Computed values

1. orthorhombic Ge3Al5 (Cmmm): PET-OMAD-S (machine-learned potential) VRH shear modulus G 11.03 GPa, Young's modulus E in the Hill approximation 31.48 GPa, Poisson's ratio (Voigt–Reuss–Hill average) 0.426, longitudinal acoustic velocity (polycrystalline average) 4.460 km/s, transverse sound velocity v_t of the polycrystalline aggregate 1.598 km/s, elastic-constant Debye temperature T_D 210.4 K
2. cubic SnY6GeC2 (Fm-3m): GGA-PBEsol cell volume per atom 22.1 Å³ per atom
3. tetragonal HgMgS2 (P-4m2), -3% uniaxial deformation along [100]: r²SCAN c-axis lattice parameter 5.843 Å, ρ_calc 4.989 g/cm³, average nearest-neighbour interatomic distance 2.470 Å, minimum first-shell distance around S 2.437 Å, largest S–ligand distance in the first coordination shell 2.565 Å, avg. transverse strain ε_T 1.111 %
4. rhombohedral ZrSrO3 (R3c): SG4 calculated E_gap 3.69 eV
5. Ba3SrIn4N4 (I4mm): GGA-PBEsol DOS near E_F (about ±0.4 eV) 0.231 states/eV per atom, VRH shear modulus G 27.50 GPa, Young's modulus E in the Hill approximation 70.78 GPa, highest Γ-point phonon frequency of the simulation cell 565.6 cm-1, energy of mixing ΔE_mix (reference states: SrInN and BaInN, both in space group P4/nmm) 12.44 meV per atom, Poisson's ratio (Voigt–Reuss–Hill average) 0.287
6. rhombohedral CuCs5SbAs (R3m): r²SCAN ρ_calc 4.578 g/cm³, average nearest-neighbour interatomic distance 3.237 Å, a-axis lattice constant 6.359 Å, c-axis lattice parameter 28.74 Å, average distance between each Sb atom and its closest neighbour 2.528 Å, average distance between each As atom and its closest neighbour 2.289 Å
7. tetragonal ScHg2AgSe4 (I-42m), lattice fixed to that of AgHg2AlSe4: CAM-B3LYP calculated E_gap 3.99 eV
8. c-Zr3N4, (001)-plane biaxial strain: +1%: HLE16 calculated E_gap 0.78 eV; vs expt.: unstrained Zr3N4 (cubic Th3P4 type, I-43d): band gap = 1.6 eV (direct; spectroscopy combined with theory, soft X-ray spectroscopy)
9. tetragonal La2AsN (P4/mmm): PBEsol+SOC DOS near E_F (about ±0.2 eV) 0.143 states/eV per atom
10. trigonal TlNaS (P3m1): RPA@r²SCAN E_f -0.84 eV per atom
11. Y2Ga2AlAs5 (R3m): r²SCAN E_f -0.69 eV per atom
12. orthorhombic CdMgO2 (Pmmn): GGA-PBEsol VRH shear modulus G 71.23 GPa, Young's modulus E in the Hill approximation 184.3 GPa, relative total energy (R-3m phase taken as zero) 10.03 meV per atom, Poisson's ratio (Voigt–Reuss–Hill average) 0.294, longitudinal acoustic velocity (polycrystalline average) 6.254 km/s
13. SrRuRhSi2 (I-4m2): r²SCAN E_f -0.88 eV per atom
14. RbNa2OCl (P4/mbm): r²SCAN threshold energy for strong absorption (10 per micrometer) 4.074 eV, reflectivity R(λ = 589 nm) 8.180 %, real part of the complex refractive index at 589 nm 1.798, k at 589 nm 0.063, real part of the complex refractive index at 193 nm 1.651, k at 193 nm 0.471
15. monoclinic In3AlGe2S2 (C2): HSE calculated E_gap 1.01 eV
16. rhombohedral TaLaBa2O6 (R-3), (0001)-plane biaxial strain: -1%: HSE calculated direct band gap 4.976 eV